Within r2SCAN meta-GGA, Na3 O5 Re1 (space group #152) is found to have a bulk modulus of 50 GPa.
Within r²SCAN+U+rVV10, Cl6 Cu1 Mn1 (space group #12) is found to have an energy above hull of 68 meV/atom and a density of 2.97 g/cm³.
Within r2SCAN meta-GGA, Ce2 Ru2 Y1 (space group #15) is found to have a unscreened plasma energy of free electrons of 2.07 eV, a least unscreened plasma energy over polarisations of 1.85 eV, a lowest plasmon of 13.05 eV, a sunlight absorbed by an opaque piece of 45 %, a daylight through a 10 nm film of 19 % and a width of hyperbolic range of 0.00 eV.
Ni2 Ti4 Zn5 (space group #10) was studied in r2SCAN meta-GGA, where its electrons per atom (filled shells, Ti 3d) equals 3.2, its band centre from the Fermi level (filled shells, Ti 3d) equals -1.65 eV, its electrons per atom (filled shells, Ni 3d) equals 8.8, its band centre from the Fermi level (filled shells, Ni 3d) equals -2.38 eV, its electrons per atom (filled shells, Zn 3d) equals 9.9 and its band centre from the Fermi level (filled shells, Zn 3d) equals -7.40 eV.
Ba1 Cu2 Se2 (space group #164) was studied in r²SCAN shifted to the HSE06 gap, where its calculated onset above band gap equals 0.07 eV, its onset of direct absorption at 10 per μm equals 2.52 eV, its direct absorption at 589 nm equals 3.8 per μm and its efficiency of an ideal solar cell 0.5 μm thick by direct absorption equals 27.3 %.
Within r2SCAN meta-GGA, C2 Gd1 Li1 O6 (space group #15) is found to have a formation energy of -2.29 eV per atom.
Au1 Ca1 Mg4 (space group #51) was studied in r2SCAN meta-GGA, where its absorption of a small sphere in water (400 to 700 nm) equals 16 μm²/μm³ and its absorption of a small sphere in water (700 to 1350 nm) equals 3.6 μm²/μm³.
Li8 O6 Pd1 (space group #148) was studied in r2SCAN meta-GGA, where its mean Bader charge (Li) equals 0.88 e, its mean Bader charge (Pd) equals 1.38 e and its mean Bader charge (O) equals -1.40 e.
Within HSE06 hybrid DFT, Al1 K3 P2 (space group #2) is found to have a calculated least direct gap of 1.41 eV and a calculated band gap with spin-orbit coupling of 1.41 eV.
Li1 P1 Sr1 (space group #194) was studied in r²SCAN + SOC, where its valence split off energy equals 0.066 eV, its valence spin splitting equals 0.00 meV, its valence spin splitting coefficient α equals 0.00 eV Å, its conduction spin splitting equals 0.00 meV and its conduction spin splitting coefficient α equals 0.00 eV Å.
Within r2SCAN meta-GGA, Ag2 Ca3 Ga4 (space group #12) is found to have a mean Bader basin volume (Ca) of 14.1 Å³, a mean Bader basin volume (Ag) of 27.3 Å³ and a mean Bader basin volume (Ga) of 24.6 Å³.
Within r2SCAN meta-GGA, In1 La1 Ni1 Rh1 (space group #51) is found to have an electrons per atom (filled shells, Rh 4d) of 8.4, a band centre from the Fermi level (filled shells, Rh 4d) of -2.36 eV, an electrons per atom (filled shells, In 5s) of 1.2, a band centre from the Fermi level (filled shells, In 5s) of -5.84 eV, an electrons per atom (filled shells, In 5p) of 2.1 and a band centre from the Fermi level (filled shells, In 5p) of -2.36 eV.
Hf6Ga2As (space group P-62m) was studied in r2SCAN meta-GGA, where its formation energy equals -0.62 eV per atom.
Ir1 O6 Pd1 Te1 (space group #163) was studied in r2SCAN meta-GGA, where its nearest neighbours (Te–O) equals 1.96 Å, its nearest neighbours (Ir–O) equals 1.99 Å and its nearest neighbours (Pd–O) equals 2.22 Å.
Within r2SCAN meta-GGA, Mn2Pd6Ag (space group C2/m) is found to have a nearest neighbours (Mn–Pd) of 2.70 Å and a nearest neighbours (Pd–Ag) of 2.75 Å.
Fe1 Se2 Ta1 (space group #14) was studied in r²SCAN+rVV10, where its states at Fermi level with spin-orbit coupling equals 0.15 per eV per atom.
Ca1 Cd2 Ir1 O6 (space group #14) was studied in r2SCAN meta-GGA, where its sizes of spin moments (with spin-orbit coupling, Ir) equals 1.01 μB and its sizes of spin moments (with spin-orbit coupling, O) equals 0.13 μB.
Within r²SCAN + SOC, Cd1 Cl2 (space group #164) is found to have a valence spin splitting of 0.00 meV, a valence spin splitting coefficient α of 0.00 eV Å, a conduction spin splitting of 0.00 meV and a conduction spin splitting coefficient α of 0.00 eV Å.
Within r2SCAN meta-GGA, Al1 C2 Si1 Ta4 (space group #187) is found to have a reflectance (450 nm) of 42 %, a reflectance (550 nm) of 51 %, a reflectance (633 nm) of 60 % and a reflectance (650 nm) of 59 %.
Ba4 O10 Sn3 (space group #139) was studied in r2SCAN meta-GGA, where its hole mass (in the ab plane) equals 4.2 m_e and its hole mass (along c) equals 4.2 m_e.
F6 K1 V1 (space group #148) was studied in r2SCAN meta-GGA, where its volume equals 13.9 Å³ per atom.
Sc2ZnIn (space group P4/mmm) was studied in r2SCAN meta-GGA, where its shear modulus equals 44.3 GPa, its Young's modulus equals 112 GPa, its Poisson ratio equals 0.26, its density equals 5.52 g/cm³, its hydrostatic bulk modulus equals 77.8 GPa and its universal anisotropy index equals 2.3.
Within r²SCAN+rVV10, AgNb2Se2S4 (space group C2/m) is found to have a field gradient Vzz (Ag) of 10.7 ×10²¹ V/m², a field gradient's asymmetry (Ag) of 0.07, a field gradient Vzz (Nb) of 6.52 ×10²¹ V/m², a field gradient's asymmetry (Nb) of 0.68, a quadrupole coupling size (Nb) of 50.5 MHz and a highest NQR line (Nb) of 8.09 MHz.
Ga3 La2 Pt4 (space group #64) was studied in r2SCAN meta-GGA, where its permittivity at 633 nm (ε1) equals -0.98 and its permittivity at 633 nm (ε2) equals 16.